Calculated properties

crystal  symmetry  functional  result
orthorhombic OSn  Pmc2_1, orthorhombic  r2SCAN meta-GGA  electronic dielectric constant 6.95
tetragonal KMg2Na2Sb4  P4/nmm, tetragonal  r2SCAN meta-GGA  intermediate-to-maximum principal plasma frequency ratio 1